compound & system & functional & remark & result \\
\hline
amorphous MgAl$_2$O$_4$ network & reaction Mg-O + H2O → Mg-OH + H-O of one molecule with one Mg-O bond, at one 1.97 Å bond picked for a low transition state, with the attacked Mg bonded to 5 O, and the leaving O to 1 Al and 2 Mg at angles of 94° and 137° to the bond, before the molecule comes & r2SCAN+rVV10 & a learned potential made the glass & atoms-in-molecules (AIM) charge on the Mg undergoing attack 1.68 e; Bader charge of the leaving oxygen -1.64 e \\
amorphous CaMgSi2O6 & reaction Mg-O + H2O → Mg-OH + H-O of one molecule with one Mg-O bond, at one 2.01 Å bond picked as typical, with the attacked Mg bonded to 6 O, and the leaving O to 1 Si, 2 Mg and 1 Ca at angles of 100°, 110° and 126° to the bond, at the transition state & r2SCAN+rVV10 & a learned potential made the glass; other bonds change too; the attacked bond doesn't fully break & atoms-in-molecules (AIM) charge on the Mg undergoing attack 1.67 e; Bader charge of the leaving oxygen -1.50 e; AIM charge on the oxygen atom from the reactant molecule -1.40 e; Bader charge of the transferred hydrogen 0.63 e \\
amorphous MgSiO$_3$ network & reaction Mg-O + HF → Mg-F + H-O of one molecule with one Mg-O bond, at one 2.02 Å bond picked for a low product, with the attacked Mg bonded to 5 O, and the leaving O to 1 Si and 2 Mg at angles of 91° and 137° to the bond, at the transition state & r2SCAN+rVV10 & a learned potential made the glass; other bonds change too; a higher saddle may lie on the way & atoms-in-molecules (AIM) charge on the Mg undergoing attack 1.71 e; Bader charge of the leaving oxygen -1.59 e; AIM charge on the fluorine atom from the reactant molecule -0.80 e; Bader charge of the transferred hydrogen 0.71 e \\